{"formula": "tetragonal Ba₂Nb₅O₉ (barium niobium oxide)", "sg": "P4/mmm, #123", "case": "biaxially strained by +2.25% in the (100) plane", "xc": "DFT (PBEsol)", "DOS near EF (about ±0.4 eV) [states/eV per atom]": 0.222, "ΔE vs. the undeformed cell [meV/atom]": 16.60, "average in-plane stress (σxx + σyy)/2 (tensile > 0) [GPa]": 8.602}